tetragonal CuCa2O2Cl2 in I4/mmm, #139
functional: r²SCAN
energy offset ΔE to the next same-spin valence band: 0.82 eV

tetragonal AlAu2Pd5 in I4/mmm, #139
functional: r²SCAN
N_4d(EF) of Pd in states/(eV·Pd atom): 1.00
N_5d(EF) of Au in states/(eV·Au atom): 0.19
N_3p(EF) of Al in states/(eV·Al atom): 0.098

orthorhombic SnZn2Y2 in Cmmm, #65
functional: r²SCAN
V/N: 22.3 Å³ per atom

tetragonal ordered Hf1.5Zr0.5Rh in P4/mmm, #123
functional: r²SCAN
interband imaginary permittivity ε″ at 3 eV: 11
interband imaginary permittivity ε″ at 5 eV: 13

Y2AlSnC in P4/mmm
functional: r²SCAN
N_4d(EF) of Y in states/(eV·Y atom): 0.66
N_3p(EF) of Al in states/(eV·Al atom): 0.26
N_5s(EF) of Sn in states/(eV·Sn atom): 0.064
N_5p(EF) of Sn in states/(eV·Sn atom): 0.34
N_2p(EF) of C in states/(eV·C atom): 0.19

tetragonal Cu4RbSe3 in P4/mmm, #123
functional: r²SCAN
mean Bader basin volume V_Bader of Rb: 26.4 Å^3
mean Bader basin volume V_Bader of Cu: 13.7 Å^3
mean Bader basin volume V_Bader of Se: 26.7 Å^3

orthorhombic CrCa7N6 in Pbcn, #60
functional: r²SCAN
me*[001]: 2.3 m_e
effective electron mass in the a direction: 3.1 m_e
conduction-band effective mass along b: 5.2 m_e

tetragonal AlPdSc2 in P4/mmm, #123
functional: r²SCAN
mean Bader basin volume V_Bader of Sc: 11.7 Å^3
mean Bader basin volume V_Bader of Pd: 26.0 Å^3
mean Bader basin volume V_Bader of Al: 25.1 Å^3

monoclinic C2H2F5N3S in P21/c, #14
functional: r2SCAN+rVV10
mean Bader basin volume V_Bader of C: 9.4 Å^3
mean Bader basin volume V_Bader of H: 4.0 Å^3
mean Bader basin volume V_Bader of N: 12.9 Å^3
mean Bader basin volume V_Bader of S: 3.9 Å^3
mean Bader basin volume V_Bader of F: 13.9 Å^3

monoclinic VPaCl6 in C2/m, #12
functional: r2SCAN+U+rVV10
minimum V–Cl interatomic distance: 2.49 Å
minimum Pa–Cl interatomic distance: 2.63 Å

monoclinic SnCuYS3 in P21/m, #11
functional: r²SCAN
incompressibility: 44 GPa

monoclinic FeZnBiO5 in P21/c, #14
functional: r2SCAN+U
electron effective mass: 0.38 m_e